| formula | case | functional | remark | mean energy over all O sites, relative to the most stable form found (charge +1) [eV] | standard deviation of the energy over all O sites (charge +1) [eV] |
|---|---|---|---|---|---|
| interstitial H in amorphous InGaZnO4 of low density (5.24 g/cm³) | 168-atom sample no. 7 | r2SCAN | a learned potential made the glass; not checked against measurements | 0.88 | 0.44 |